First-principles data

[HSE06] ZrBaN2, slab model of the (100) surface, t ≈ 10 Å, outermost Ba atoms replaced with Pb: E_vac − E_CBM = 2.34 eV
[PBEsol] (10-10)-oriented RhPdSe3 surface [R-3], d_slab = 3.7 Å: E_vac − E_CBM = 4.78 eV